Computed values

Calculations on V_N near the interfaces of Si3N4 on polar-terminated GaN (6.0 Å into the GaN from interface 2, the N face, (000-1), of GaN against Si3N4, at a site bonded to 4 Ga, Fermi level at the VBM of GaN, against N2 molecules) with hybrid DFT (HSE06) (remark: one site in one model; not checked against measurements) yield a formation energy (charge +3) of 0.21 eV, a formation energy (charge +2) of 0.68 eV, a formation energy (charge +1) of 1.09 eV, a formation energy (charge 0) of 4.04 eV and a formation energy (charge -1) of 7.08 eV.